{"formula": "hydroxylated α-cristobalite SiO₂(101) with 4.9 single silanols per nm²", "case": "reaction O-H* + Co(acac)3 → O-Co(acac)2* + Hacac (first ligand exchange), 1.63 nm² supercell", "xc": "HSE06-D3(BJ)//r²SCAN+rVV10", "remark": "not checked against measurements; a structure isn't fully relaxed", "overall reaction energy at the best site found, separated reactants to separated products [eV]": -0.18}
{"formula": "dissociation of adsorbed NiCl₂ into adsorbed NiCl and Cl on N(CH₃)₂-precovered Ni/Si-terminated NiSi(111) (3.5 N(CH₃)₂/nm²)", "case": "supercell area of 1.16 nm²", "xc": "optB88-vdW//rev-vdW-DF2", "remark": "this method puts whole depositions too far uphill; the layer rearranges into a higher form than its reference, and a lower one may exist; it may split as it lands", "energy of reaction with all species adsorbed separately [eV]": -0.88}
{"formula": "surface step SiH₂OC(CH₃)(CHC(CH₃)(O))* → acac* + SiH₂* on the Co/Si-terminated CoSi₂(110) surface", "case": "acac: acetylacetonate", "xc": "r²SCAN+rVV10//rev-vdW-DF2", "remark": "not checked against measurements", "energy of reaction with all species adsorbed separately [eV]": 0.32}
{"formula": "bond-breaking step HCOOH* → COOH* + hydrogen adatom on molybdenum (321) with a preadsorbed CO density of 9.0 nm⁻²", "case": "supercell area of 1.11 nm²", "xc": "optB88-vdW//rev-vdW-DF2", "remark": "not checked against measurements; the surface itself rearranges; the layer rearranges into a higher form than its reference, and a lower one may exist; the layer has a lower arrangement that the search missed; the search may have missed a lower arrangement of the layer", "energy of reaction with all species adsorbed separately [eV]": -0.35}
{"formula": "the reaction Al(dmap)(CH3)* → Al(CH3)* + dmap* on Al/Cu-terminated θ-CuAl2(101)", "case": "dmap: 1-dimethylamino-2-propoxide", "xc": "RPBE//rev-vdW-DF2", "remark": "this method puts whole depositions too far uphill", "energy of reaction with all species adsorbed separately [eV]": 0.54}
{"formula": "amorphous Si₄₀O₇₀ cell representing SiOₓ at x = 1.75", "case": "reaction Si-Si + NH3 → Si-NH2 + H-Si of one molecule with one Si-Si bond, typical-bond average, N = 3", "xc": "PBE0-D3(BJ) on r²SCAN+rVV10 geometries", "remark": "the same calculation in r2SCAN+rVV10 missed its lab check on reaction energies; the glass is a bond-switching model; many such bonds gave no path", "energy change on reaction, starting from the free gas and the gas-free glass (negative when favoured) [eV]": 0.27}
{"formula": "Si₃H₈* → SiH₃SiHSiH₃* + H* on I-precovered, Si-terminated NbSi₂(101̄2) (5.2 I/nm²)", "case": "supercell area of 1.53 nm²", "xc": "r²SCAN+rVV10//rev-vdW-DF2", "remark": "not checked against measurements; an adsorbed state may be short-lived; the surface itself rearranges; the layer rearranges into a higher form than its reference, and a lower one may exist", "energy of reaction with all species adsorbed separately [eV]": -0.50}
{"formula": "bond scission of adsorbed NH₂NH that gives NHNH* and H* on rhodium (100)", "xc": "optB88-vdW//rev-vdW-DF2", "remark": "not checked against measurements", "energy of reaction with all species adsorbed separately [eV]": -0.71}
{"formula": "H loss from SiH₃CH₃* to give SiH₂CH₃* and H* on the Si-terminated (112) facet of tetragonal-phase MoSi₂ already carrying 12.1 O adatoms per nm²", "case": "supercell area of 1.24 nm²", "xc": "rev-vdW-DF2", "remark": "not checked against measurements; the surface itself rearranges; the layer has a lower arrangement that the search missed; may include a further rebuilding of the surface", "energy of reaction with all species adsorbed separately [eV]": 0.00}
{"formula": "WO₃ (amorphous)", "case": "reaction W-O + NH3 → W-NH2 + H-O of one molecule with one W-O bond, typical W–O site, d = 1.69 Å, attacked W coordinated by 6 O, leaving O coordinated by 1 W", "xc": "r²SCAN+rVV10", "remark": "this method missed its lab check on reaction energies; a learned potential made the glass; its cells are open ones, with large voids; the search is unsure in glasses with a metal; the attacked bond doesn't fully break", "energy change on reaction, starting from the free gas and the gas-free glass (negative when favoured) [eV]": 0.08}
{"formula": "surface dissociation step CHCCHCC* + * → CHCCCC* + H* on Al/Ru-terminated RuAl(110)", "xc": "RPBE//rev-vdW-DF2", "remark": "not checked against measurements", "energy of reaction with all species adsorbed separately [eV]": 0.74}
{"formula": "decomposition of surface-bound Mo(PF₃)₃ to surface-bound Mo(PF₃)₂ and PF₃ on silicon-terminated Mo₅Si₃(110)", "xc": "r²SCAN+rVV10//rev-vdW-DF2", "remark": "this method puts whole depositions too far uphill", "energy of reaction with all species adsorbed separately [eV]": 0.27}
{"formula": "reaction Cu(CF2C(O)CHC(CF3)O)(hfac)* → Cu(CF2C(O)CHC(CF3)O)* + hfac* on Al/Cu-terminated η2-CuAl(001) (axes b < c < a)", "case": "hfac: hexafluoroacetylacetonate", "xc": "rev-vdW-DF2", "remark": "this method puts whole depositions too far uphill", "energy of reaction with all species adsorbed separately [eV]": -0.75}
{"formula": "β-Si3N4(10-10) with 4.5 NH2 and 4.5 NH per nm²", "case": "etch step (*N)3SiF + HCl(g) → (*N)2SiClF + *NH (HCl breaking the Si-N back bond), 1.32 nm² cell", "xc": "rev-vdW-DF2//r²SCAN+rVV10", "remark": "not checked against measurements", "ΔE (separated reactants → product) [eV]": 0.46, "reaction energy from separated reactants to product at the most favorable site found [eV]": 0.20}
{"formula": "clean m-HfO₂(001)", "case": "etch step *HfF2 + HF(g) → *HfF2-F + H (on 1 O), where F is shared with Hf (HF splitting its H-F bond; once the site has reacted with 2 HF), 1.06 nm² supercell", "xc": "rev-vdW-DF2//r²SCAN+rVV10", "remark": "not checked against measurements; the product is barely a minimum; the surface is metastable, as it has a lower form", "ΔE_rxn (separated reactants → product) [eV]": -0.20}
{"formula": "LaF₃(0001) facet", "case": "ligand transfer F* + BCl3 → Cl* + BFCl2, which hands Cl to a top La atom (originally bonded to 9 F; already with 1 Cl in place of as many F), 1.33 nm² supercell", "xc": "r²SCAN+rVV10", "remark": "not checked against measurements; other bonds change too", "ΔE_rxn (separated reactants → separated products) [eV]": -0.74, "energy change from the separated reactants to the products as adsorbed, desorption not included [eV]": -1.15, "product desorption energy [eV]": 0.41}
{"formula": "elementary step SiBr₃CH₃(ad) → SiBr₃(ad) + CH₃(ad) on HfSi(210) terminated by Si atoms (axis order b < c < a)", "xc": "r²SCAN+rVV10//rev-vdW-DF2", "remark": "not checked against measurements", "energy of reaction with all species adsorbed separately [eV]": -0.78}
{"formula": "hydrogenated amorphous silicon-carbon alloy (a-SiC:H) with 42 at.% H (model composition Si₄₀C₄₄H₆₀)", "case": "reaction Si-CH3 + H2S → Si-SH + CH4 of one molecule with one Si-CH3 bond, site picked for a low product: 1.89 Å bond, attacked Si coordinated by 4 C, leaving C coordinated by 3 H and 1 Si at 104°, 109°, 122° to the bond", "xc": "r²SCAN+rVV10", "remark": "this method missed its lab check on reaction energies; the glass is a bond-switching model", "E_products − E_reactants (free molecule and empty glass as reactants, byproduct removed to the gas phase) [eV]": -0.96}
{"formula": "amorphous La2O3", "case": "reaction La-O + NH3 → La-NH2 + H-O of one molecule with one La-O bond, at one 2.55 Å bond picked for a low transition state, with the attacked La bonded to 6 O, and the leaving O to 4 La at angles of 89°, 94° and 122° to the bond", "xc": "r²SCAN on r²SCAN+rVV10 geometries", "remark": "the same calculation in r2SCAN+rVV10 missed its lab check on reaction energies; a learned potential made the glass; other bonds change too; the search is unsure in glasses with a metal; the attacked bond doesn't fully break", "energy change on reaction, starting from the free gas and the gas-free glass (negative when favoured) [eV]": -0.03}
{"formula": "amorphous InGaZnO4", "case": "reaction Zn-O + H2 → Zn-H + H-O of one molecule with one Zn-O bond, at one 1.97 Å bond picked for a low transition state, with the attacked Zn bonded to 4 O, and the leaving O to 2 Zn and 2 In at angles of 84°, 113° and 166° to the bond", "xc": "r²SCAN+rVV10", "remark": "this method missed its lab check on reaction energies; a learned potential made the glass; other bonds change too; the search is unsure in glasses with a metal; reducing the cations instead may be far more favourable", "energy change on reaction, starting from the free gas and the gas-free glass (negative when favoured) [eV]": 0.20}
{"formula": "otherwise clean GaSb(110) surface", "case": "reaction Ga(CH3)2* → GaCH3* + CH3* (decomposition of an adsorbed fragment; the group's CH3 moves to a surface Ga atom that is three or more bonds from its site, and its Ga atom bonds to a surface Sb atom that is two bonds from its site) at two bonded surface atoms (Ga-CH3 and Sb-Ga(CH3)2), 1.58 nm² supercell", "xc": "RPBE//r²SCAN+rVV10", "remark": "not checked against measurements", "net energy change on reaction, ΔE [eV]": 0.60, "reaction energy to the product at the most stable site found [eV]": 0.00}
{"formula": "Al(CH₃)₂BrCl* → Al(CH₃)₂Br* + Cl* over the clean Al-terminated D023-ZrAl₃(110) surface", "xc": "RPBE//rev-vdW-DF2", "remark": "this method puts whole depositions too far uphill", "energy of reaction with all species adsorbed separately [eV]": -0.19}
{"formula": "Si(100)-(2×1), with one F on each dimer atom", "case": "etch step (*Ge)(*Si)(*SiF)SiF + F(g) → Si-F-Si, with the radical bridging the two atoms whose bond has parted (F• breaking the Si-Si dimer bond; Ge in place of one of the site's Si neighbours), 1.18 nm² cell", "xc": "HSE06-D3(BJ)//r²SCAN+rVV10", "remark": "not checked against measurements; its electronic state is in doubt", "ΔE_rxn (separated reactants → product) [eV]": -3.54}
{"formula": "reaction Ti(CH3NCH2)(N(CH3)2)3* → Ti(N(CH3)2)3* + CH3NCH2* on Si/Ti-terminated Ti5Si3(0001)", "xc": "r²SCAN+rVV10//rev-vdW-DF2", "remark": "this method puts whole depositions too far uphill; run without spin, with rev-vdW-DF2's change with spin added; the program warned about an electronic state", "energy of reaction with all species adsorbed separately [eV]": -1.46}